Hf₀.₅Zr₀.₅O₂ (polar orthorhombic Pca2₁) doped with Li on 6.25% of the cation sublattice and charge-balanced by vacancies on 4.69% of O sites, stress-free, one Hf₁₅Zr₁₅Li₂O₆₁ SQS, monodomain, 1 = long axis, 3 = polarization direction with fluorite as the nonpolar reference by r2SCAN+rVV10 (remark: the polar phase is strongly distorted; functionals disagree widely) → clamped-ion piezoelectric constant e33 0.45 C/m², internal-strain part of the piezoelectric constant e33 0.32 C/m²